Simulation summary

| crystal | space group | system | functional | remark | result |
|---|---|---|---|---|---|
| GaAl3P4 | P-43m | Si on Al's site, an ordered alloy, with the pure elements as reservoirs | HSE06 | not checked against measurements | formation energy with the Fermi level at midgap 1.06 eV; most stable charge state with the Fermi level at midgap 1 e; E_form at the VBM (q = +1) -0.09 eV |
| α-In₂Se₃-type In₂S₃ bilayer with AcBbA BcCaB stacking and the fourfold-coordinated cations of both layers next to the interface | - | at -4% biaxial strain, sites lettered from the bottom, anions in capitals | r2SCAN+rVV10 | not checked against measurements; a layer's own planes slip at some shifts, so it may keep its form only by symmetry | computed band gap 1.36 eV |
| zinc-blende AlAs | F-43m | O on As's site next to Si on Al's site, charge 0 | r²SCAN | - | q_Bader(Al) averaged over 3 atoms 2.5 Å from the defect center 2.10 e; q_Bader(As) averaged over 3 atoms 3.4 Å from the defect center -1.74 e; q_Bader(As) averaged over 6 atoms 3.9 Å from the defect center -1.97 e; q_Bader(As) averaged over 3 atoms 4.6 Å from the defect center -1.99 e |
| Pd in place of one Ni atom in the top plane of the ferromagnetic Ni(100) surface | - | - | RPBE on rescaled rev-vdW-DF2 geometries | the same calculation in rev-vdW-DF2 missed its lab check on pure metals | incorporation energy of Pd in place of Ni with respect to crystalline Pd and ferromagnetic crystalline Ni -0.37 eV; energy of the impurity at this site relative to the same kind of site 5.2 Å deep (negative means more stable here) -0.57 eV |
| wurtzite gallium(III) nitride | P6₃mc | Mn incorporated on the Ga sublattice next to Be at an interstitial site, charge +2, spin 2, about Cs symmetry, nucleus: Mn with 4 N at 1.93 to 2.21 Å, part of the defect and with the most spin | DD-PBE0 on HSE06 geometries | not checked against measurements | e²Qq/h (⁵⁵Mn) 75.3 MHz |
| interstitial O near the interface of Al2O3 on Al0.25Ga0.75N(0001) | - | 4.8 Å into the Al0.25Ga0.75N from interface 1, the Ga face, (0001), of Al0.25Ga0.75N against Al2O3, bonded to 2 Al + 2 Ga at charge +2, bonded to 3 Al at charge -2 | HSE06 | one site in one model; a metastable level; includes a wider rearrangement of the stack; the defect moves or rebonds away from this site; this method missed its lab check | trap energy ET − EV for the +2/+1 transition, with respect to the Al₀.₂₅Ga₀.₇₅N valence band 1.43 eV; Ec − E(+2/+1), Al₀.₂₅Ga₀.₇₅N 2.29 eV; (+2/+1) charge transition level above the a-Al₂O₃ VBM 1.64 eV; energy from the +2/+1 transition level up to the amorphous Al₂O₃ CBM 3.80 eV; trap energy ET − EV for the +1/0 transition, with respect to the Al₀.₂₅Ga₀.₇₅N valence band 0.96 eV; Ec − E(+1/0), Al₀.₂₅Ga₀.₇₅N 2.75 eV |
| In-Ga-Zn oxide (amorphous, 3:2:1 metal atomic ratio) | - | O atom (of a hydroxyl; neighbours Ga at 2.04 Å (which has 5 O), In at 2.23 Å (6 O), In at 2.32 Å (6 O); H at 0.969 Å; 0.97 Å from the defect) at interstitial H (charge -1; as a hydroxyl; nearest metals Ga at 2.5 Å, In at 2.7 Å, In at 2.9 Å, In at 2.9 Å and In at 3.0 Å) | r²SCAN | such values missed their lab check; a learned potential made the glass; it may ionize in a larger cell; metals trap two of the electrons, and in HSE06 such forms are almost never as stable as charge +1; includes a lasting rearrangement of the glass | ¹⁷O quadrupole coupling C_Q (eQV_zz/h) -6.73 MHz; quadrupolar asymmetry parameter ηQ 0.55 |
| crystalline LiF | Fm-3m | etch reaction LiF(s) + iPrOH(g) → Li(OiPr)(g) + HF(g) | HSE06-D3(BJ)//r2SCAN+rVV10 | only r2SCAN+rVV10 has a lab check's verdict | total reaction energy per atom removed 3.81 eV |
| In-Ga-Zn oxide (amorphous, 1:1:2 metal atomic ratio) | - | O atom (bonded to 2 In and 2 Zn; 3.62 Å from the defect) at interstitial H (charge +1; as a hydroxyl; nearest metals Zn at 2.4 Å, In at 2.6 Å, In at 2.7 Å, Zn at 2.9 Å and Zn at 3.0 Å) | LAK on r2SCAN geometries | such values missed their lab check; a learned potential made the glass | ¹⁷O quadrupole coupling C_Q (eQV_zz/h) 1.45 MHz |
| aqueous oxidation of the Si-Si bond of SiF3-SiH2BH3⁻ (a cluster model of boron-doped silicon) by peracetic acid | - | 3 further explicit waters, etchant at 1 mol/L, multistep oxidation | ωB97M-V/SMD//B3LYP-D4 | this method missed its lab check; the change with temperature is unreliable | Gibbs energy of activation at 80 °C taken as the largest increase from the reactants or any preceding minimum 82.8 kJ mol⁻¹; log10 of the per-bond transition state theory rate in s⁻¹ at 80 °C in 1 M etchant 0.6 |
| freestanding HfO₂ membrane with (001) faces and 6 cation layers, derived from the polar oIII polymorph (Pca2_1) | - | polar axis c, with 1 H2O taken up on each face per 26 Å² cell, faces named by its polarization as cut | LDA on r2SCAN+rVV10 geometries | not checked against measurements; the film left that phase as it relaxed, and what it became depends on the search | surface excess energy per unit area relative to the parent crystal and gaseous H₂O at 0 K, averaged over both sides 0.414 J/m^2; excess energy over the bulk monoclinic (P21/c) polymorph and free H₂O molecules at 0 K 161.3 meV per cation |
| Sn-alloyed SrZrO₃ perovskite with 6 Sn on the Zr sublattice per 8 formula units | - | one quasi-random cell, stress-free | PBEsol | not checked against measurements | ΔEf w.r.t. 0.25 SrZrO₃ + 0.75 SrSnO₃ (both perovskite) -32.3 meV per formula unit |
| β-PbF2(111) | - | reaction PbI* + F* + HI(g) → PbI2* + HF(g) at a top Pb atom (originally bonded to 7 F), 1.35 nm² cell | rev-vdW-DF2//r2SCAN+rVV10 | not checked against measurements; may include a rearrangement of the surface | reaction energy for uptake of the ligand -0.45 eV |
| the reaction CH3OH* → CH3* + OH* on Al-terminated D023-ZrAl3(110) | - | - | optB88-vdW//rev-vdW-DF2 | not checked against measurements | ΔrE for separately adsorbed species -1.86 eV |
| orthorhombic (Pca2_1) Hf₀.₅Zr₀.₅O₂(001) ferroelectric capacitor with Ti-terminated TiN(111) electrodes at zero bias | - | 8 cation planes thick, ordered alloy, at +1% biaxial strain, rock-salt TiN strained to fit the film, abrupt single-domain model, polarization counted from cubic fluorite | r2SCAN+rVV10 | not checked against measurements | out-of-plane zero-field polarization of the structure at the film center, relative to cubic fluorite 48.9 μC cm⁻²; D at the film center 48.6 μC cm⁻²; out-of-plane strain ε33 at the film's midplane (reference: bulk at the same in-plane lattice) 0.0 %; mean cation–anion relative polar displacement along the plane normal in the bulk 0.28 Å |
| gaseous ReH3 | - | name: rhenium trihydride | binary-encounter-Bethe (BEB) theory on G0W0 levels//ωB97X-D3(BJ) | not checked against measurements; a ground state's spin is unsure | total electron-impact ionization cross section at 10 eV 0.102 Å²; total electron-impact ionization cross section at 12 eV 0.606 Å²; total electron-impact ionization cross section at 15 eV 1.96 Å²; total electron-impact ionization cross section at 20 eV 3.97 Å²; total electron-impact ionization cross section at 30 eV 6.21 Å²; total electron-impact ionization cross section at 50 eV 7.52 Å² |
| 4H-carborundum | - | native C interstitial next to a native C interstitial, net spin 0 μB at charge +2 and 1 μB at charge +1 | HSE06 + one-dimensional multiphonon theory | from an extrapolated curve; other routes probably dominate; such values missed their lab check badly, and real capture can be far faster | electron capture cross section by direct multiphonon emission at room temperature for the defect in charge state +2 1.5e-22 cm²; electron capture cross section by direct multiphonon emission at 150 K for the defect in charge state +2 1.1e-22 cm²; electron capture cross section by direct multiphonon emission at 450 K for the defect in charge state +2 6.4e-22 cm²; direct multiphonon electron capture coefficient at room temperature for the defect in charge state +2 3e-15 cm³/s; local Arrhenius activation energy of the electron-capture cross-section σn at about 300 K, trap charge +2 before capture 0.06 eV |
| the reaction SiH3N(CH3)2* → N(CH3)2* + SiH3* on Si-terminated CoSi2(111) precovered with 2.7 Me-amd per nm² | - | 1.49 nm² cell, Me-amd: N,N'-dimethylacetamidinate | harmonic transition-state theory on optB88-vdW//rev-vdW-DF2 | the same calculation in rev-vdW-DF2 missed its lab check on clean surfaces' barriers; the layer has a lower arrangement that the search missed; the layer rearranges into a higher form than its reference, and a lower one may exist; only an estimate, as no saddle converged; may be too fast, as any rise to the separated fragments isn't counted | log10 of the probability of reaction per impinging gas molecule at 300 °C, provided the layer does not block it -12.2 |
| gaseous Pt(OH)(Me-amd)⁻ | - | doublet, rearranged, anion of: (N,N'-dimethylacetamidinato)(hydroxo)platinum | ωB97X-D3(BJ) | - | Pt–O interatomic distance 1.949 Å; shortest d(Pt–N) 1.969 Å |
| the reaction Si3H8* → SiH3SiH2* + SiH3* on Si-terminated NbSi2(10-12) precovered with 5.2 I per nm² | - | 1.53 nm² cell | RPBE//rev-vdW-DF2 | an adsorbed state may be short-lived; DFT didn't follow the whole path; the reactant is unbound in this method, so this means little | intrinsic activation energy of the surface step, from the adsorbed reactant 1.30 eV |
| CH₃F on the (100) surface of rhodium | - | - | rev-vdW-DF2 | this method missed its lab check on binding energies | Gibbs free energy change on adsorption (harmonic) at 200 °C and 10 Pa 0.74 eV; Gibbs free energy change on adsorption (harmonic) at 300 °C and 10 Pa 0.93 eV; Gibbs free energy change on adsorption (harmonic) at 400 °C and 10 Pa 1.12 eV |
| alpha-quartz GeO2 | P3121 | N on O's site next to Y on Ge's site, charge 0, spin 1, about C1 symmetry, nucleus: O with 2 Ge at 1.73 to 1.74 Å, 2.78 Å from the atom with the most spin | HSE06 | - | isotropic ¹⁷O hyperfine constant A_iso -5.01 MHz; ¹⁷O dipolar hyperfine coupling T (A∥ = a_iso + 2T) -1.35 MHz; CQ(¹⁷O) -7.72 MHz; electric field gradient asymmetry parameter 0.48; Voronoi atomic spin population ρ 0.016 electrons; s-orbital spin population in the atom's PAW sphere 0.001 electrons |
| cubic gallium(III) arsenide | F4̄3m | hydrogen interstitial at the Ga-core Lomer edge dislocation, Burgers vector 1/2⟨110⟩, line along ⟨110⟩, glide plane (001), core structure: 5/7 ring, one defect per 16.0 Å of line | r²SCAN | this method missed its lab check in Si; the clean dislocation would itself be charged; includes the potential of a charged line, which depends on the cell; the crystal between the cell's cores is strongly sheared | binding energy to the dislocation in charge state +1 (positive = attractive) 1.59 eV |
| reaction Pt(CH2CHCH2)2(g) + O3(g) → Pt(s) + 2 CH2CCH2(g) + O2(g) + H2O(g) | - | - | ωB97M-V with measured sublimation enthalpies | this method missed its lab check | ΔHr at 298 K -3.16 eV |